Calculated properties

According to PET-OMat-S (machine-learned potential), chromium on the niobium site (Cr_Nb) in SnNbS4 in P3m1, No. 156 (1 in 4) (remark: doubtful: it includes the strain energy of another functional's geometry) has a substitution energy of 1.1 eV.